[harmonic transition-state theory on optB88-vdW//rev-vdW-DF2] dissociation step *CH3CH → *CH3 + *CH on the (321) facet of Mo (remark: the same calculation in rev-vdW-DF2 missed its lab check on barriers): log10(k1/s⁻¹), forward step, T = 200 °C = 4.8, log10(k1/s⁻¹), forward step, T = 300 °C = 6.3, log10(k1/s⁻¹), forward step, T = 400 °C = 7.3, log10 of the reverse rate constant in s⁻¹ at 300 °C, per site at unit coverages = -2.7
[harmonic transition-state theory on r2SCAN+rVV10//rev-vdW-DF2] the reaction PH2* → PH* + H* on Al/Ir-terminated IrAl(110) (remark: the same calculation in rev-vdW-DF2 missed its lab check on barriers; the saddle is mainly another motion than the bond's breaking): log10(k1/s⁻¹), forward step, T = 200 °C = 5.4, log10(k1/s⁻¹), forward step, T = 300 °C = 6.8, log10(k1/s⁻¹), forward step, T = 400 °C = 7.8, log10 of the reverse rate constant in s⁻¹ at 300 °C, per site at unit coverages = 5.2
[harmonic transition-state theory on rev-vdW-DF2] *AlBr2Cl → *AlBrCl + *Br on Al3Ta(110) (Al-terminated) (remark: this method missed its lab check on barriers): log10(k1/s⁻¹), forward step, T = 200 °C = 8.0, log10(k1/s⁻¹), forward step, T = 300 °C = 8.9, log10(k1/s⁻¹), forward step, T = 400 °C = 9.5, log10 of the reverse rate constant in s⁻¹ at 300 °C, per site at unit coverages = 11.5, reactive sticking coefficient at 300 °C (log10) = 0.0
[harmonic transition-state theory on RPBE//rev-vdW-DF2] breakdown of CNH already adsorbed on rhodium (111) into NH* and adsorbed C: log10(k1/s⁻¹), forward step, T = 200 °C = -6.5, log10(k1/s⁻¹), forward step, T = 300 °C = -3.4, log10(k1/s⁻¹), forward step, T = 400 °C = -1.1, log10 of the reverse rate constant in s⁻¹ at 300 °C, per site at unit coverages = -2.2